amorphous InGaZnO4, Ga atom (bonded to 5 O; to 6 O without the defect; 2.32 Å from the defect) at an O vacancy holding one H (charge +1; as H on metal; the missing O was bonded to 1 In and 3 Ga; nearest metals Ga at 2.0 Å, Ga at 2.3 Å, Ga at 2.4 Å, In at 2.5 Å and Ga at 3.7 Å) by r²SCAN (remark: such values missed their lab check; a learned potential made the glass) -> gallium-71 quadrupolar coupling C_Q 16.5 MHz, asymmetry parameter η of the electric field gradient tensor 0.25